First-principles data

CdZn3Se2Te2 (R3m), uniaxial ε_[11-20] = +2.25%, ε⊥ = 0
functional: PBEsol
strain energy Es: 3.304 meV/atom
σ (uniaxial, tension positive): 1.752 GPa

Ca3W2N6 (I4/mmm), biaxially strained by -3.6% in the (001) plane, cell otherwise fixed
functional: PET-MAD-S 1.6 (machine-learned potential)
strain energy Es: 48.72 meV/atom
mean in-plane normal stress in the tension-positive convention: -17.22 GPa

KMg4Sb3 (R-3m), under biaxial strain of +1% in the (0001) plane
functional: PBEsol
strain energy Es: 1.514 meV/atom
mean in-plane normal stress in the tension-positive convention: 0.797 GPa

LiAg3I4 (I-42m), biaxially strained by +3% in the (001) plane, cell otherwise fixed
functional: PET-OMAD-S (machine-learned potential)
strain energy Es: 8.559 meV/atom
mean in-plane normal stress in the tension-positive convention: 1.296 GPa

WO2Cl2 (Pmc21), -3% biaxial strain in the (100) plane
functional: r2SCAN+rVV10
remark: doubtful
strain energy Es: 25.06 meV/atom
mean in-plane normal stress in the tension-positive convention: -6.490 GPa

NaLuS2 (R-3m), +3% biaxial strain in the (0001) plane
functional: rev-vdW-DF2
strain energy Es: 13.66 meV/atom
mean in-plane normal stress in the tension-positive convention: 3.573 GPa

Hf2TaNbGe2 (Immm), +4.5% shear strain between [001] and [010]
functional: PET-OMAD-S (machine-learned potential)
strain energy Es: 6.892 meV/atom
shear stress τ: 2.797 GPa

B2PSb (R3m), under uniaxial strain of +2% in the [11-20] direction
functional: LDA
strain energy Es: 4.760 meV/atom
σ (uniaxial, tension positive): 5.215 GPa